Calculated properties

[Ce(C$_2$H$_3$O$_2$)$_2$(H$_2$O)$_6$]+ in aqueous media, capped square antiprismatic, doublet, ligand bound by 3 carboxyl O; ligand, in any protonation state: acetate by B3LYP-D4/C-PCM with no outer waters -> shortest Ce–O(carboxyl) bond length 2.524 Å, longest Ce–O coordination bond length to a carboxyl donor atom 2.586 Å, shortest bond distance between cerium and an aqua ligand 2.601 Å, longest Ce–water bond distance 2.640 Å